Computed values

CaCu₂Ga in P6₃/mmc, no. 194 / r2SCAN / E_f -0.3 eV/atom
Sr2CeMnO6 in P21/c / r²SCAN+U / E_f -3.0 eV/atom
Y₂Pd₂In in P4/mbm, no. 127 / r2SCAN / E_f -0.9 eV/atom
PtCuAu₁₄ in Amm2, no. 38 / r2SCAN / E_f 0.0 eV/atom
In₆Se₃S₂ in R3̄m, no. 166 / r²SCAN+rVV10 / E_f -0.5 eV/atom
Ga₂O₃ (gallium(III) oxide) in Cmc2₁, no. 36 / r2SCAN / E_f -2.0 eV/atom; vs experiment: Ga2O3 (C2/m): formation enthalpy -1105 kJ/mol
RbCd4As2P in R-3m / r²SCAN+rVV10 / E_f -0.3 eV/atom
Ca₆PdIn₃ in P2₁/m, no. 11 / r2SCAN / E_f -0.5 eV/atom
HfAgAu₄ in C2/m, no. 12 / r2SCAN / E_f -0.3 eV/atom
Ag3AmS3 in R-3 / r2SCAN / E_f -0.8 eV/atom
Sc₆Pd₂Zn in Immm, no. 71 / r2SCAN / E_f -0.5 eV/atom
Na₂MnAlS₄ in I4̄, no. 82 / r2SCAN / E_f -1.2 eV/atom
Ti₅ON₄ in Immm, no. 71 / r2SCAN / E_f -2.1 eV/atom
Sc₃Se in Pnma, no. 62 / r2SCAN / E_f -0.9 eV/atom
MgZr₃ in I4/mmm, no. 139 / r2SCAN / E_f 0.0 eV/atom
Rb₂TiF₅ in Immm, no. 71 / r²SCAN+U / E_f -3.4 eV/atom